Calculated properties

DFT (r2SCAN) run on monoclinic Na2LiIrO4 (#10) finished: mean Bader basin volume V_Bader of Na = 7.6 Å^3, mean Bader basin volume V_Bader of Li = 3.0 Å^3, mean Bader basin volume V_Bader of Ir = 11.9 Å^3, mean Bader basin volume V_Bader of O = 13.6 Å^3
r2SCAN+rVV10 run on NbTeBr3 (P2/c) finished: mean Bader basin volume V_Bader of Nb = 13.6 Å^3, mean Bader basin volume V_Bader of Te = 35.7 Å^3, mean Bader basin volume V_Bader of Br = 32.9 Å^3
DFT (r2SCAN) run on hexagonal YCoSn (#189) finished: mean Bader basin volume V_Bader of Y = 15.8 Å^3, mean Bader basin volume V_Bader of Co = 19.5 Å^3, mean Bader basin volume V_Bader of Sn = 25.3 Å^3
DFT (r2SCAN) run on cubic U6Fe16Si7C (#225) finished: mean Bader basin volume V_Bader of U = 18.9 Å^3, mean Bader basin volume V_Bader of Fe = 12.0 Å^3, mean Bader basin volume V_Bader of Si = 14.9 Å^3, mean Bader basin volume V_Bader of C = 12.8 Å^3